First-principles data

Ru1 Sc6 Te2 (No. 189) | r2SCAN | shortest Sc–Ru distance 2.66 Å | shortest Sc–Te distance 3.01 Å
Ca6 Cu1 Sb2 (No. 189) | r2SCAN+rVV10 | mean atoms-in-molecules (AIM) basin volume for Ca 17.2 Å³ | mean atoms-in-molecules (AIM) basin volume for Cu 57.1 Å³ | mean atoms-in-molecules (AIM) basin volume for Sb 54.6 Å³
CsVCl14 (C2) | r2SCAN+rVV10 | nearest-neighbour Cl–Cl distance 2.00 Å | shortest V–Cl distance 2.18 Å | shortest Cs–Cl distance 3.35 Å
Ir1 Mn1 Zn2 (No. 225) | r2SCAN | CIE L* 79 | CIELAB a* 1 | yellowness (b*) -5 | CIELAB chroma C* 5